PBEsol on HSE06 geometries gives C on Al's site next to N on O's site in alpha-Al2O3 (R-3c) (charge +1, spin 1/2, about C1 symmetry, nucleus: Al with 5 O at 1.76 to 2.06 Å and 1 N at 2.13 Å, 2.13 Å from the atom with the most spin) (remark: this charge is never the stable one; the isotropic part lacks core polarization) a ²⁷Al Fermi contact coupling A_iso of -8.66 MHz and a ²⁷Al anisotropic hyperfine constant b (A∥ = a + 2b) of 0.49 MHz.